Computed values

BaNb7O9(001)/Be(0001) junction
functional: r2SCAN+rVV10
work of separation (WoS): 1.27 J/m²
d_min (film–substrate): 3.25 Å
contact potential difference V_CPD: -4.47 eV

junction between In0.75Ga0.25As0.8125P0.1875 and InP, strained to InP (110)
functional: HSE06 + spin-orbit coupling
band offset CBM(second layer) − CBM(first layer): 0.299 eV
band offset VBM(first layer) − VBM(second layer): 0.440 eV
computed band gap Eg of the first layer: 0.646 eV
computed band gap Eg of the second layer: 1.384 eV

junction between Ca0.5Ba0.5SnO3 and PbTiO3, strained to Ca0.5Ba0.5SnO3 (001)
functional: a dielectric-dependent hybrid + spin-orbit coupling
remark: this method failed a lab check: barrier for electrons
band offset CBM(second layer) − CBM(first layer): 0.098 eV

ScRu/diamond(100) stack
functional: r2SCAN with HSE06 band edges
remark: this method failed its lab check
Ec − EF at the interface: 4.23 eV
EF − Ev at the interface: 1.07 eV

Pnnm Pd2B(010) on Pnnm RuSb2(101)
functional: r2SCAN+rVV10
remark: this method failed a lab check: work of separation
work of separation (WoS): 2.19 J/m²

Sr-terminated orthorhombic perovskite-type SrHfO3(010) covered by Tl(0001)
functional: r2SCAN+rVV10
remark: this method failed a lab check: a work of adhesion's change between two substrates
interfacial cleavage energy: 0.58 J/m²
adhesion work (no more than twice the surface energy of the metal): 0.58 J/m²
Young–Dupré contact angle: 76 °

Re/O-terminated diamond(100) stack
functional: r2SCAN with HSE06 band edges
remark: this method failed its lab check
Ec − EF at the interface: 3.43 eV
EF − Ev at the interface: 1.87 eV

MgO(100) grown on SrTiO3(100)
functional: HSE06
remark: this method missed its lab check
band offset VBM(film) − VBM(substrate): -0.23 eV
lab value: the interface of MgO with SrTiO3: valence band offset 0 eV (in size)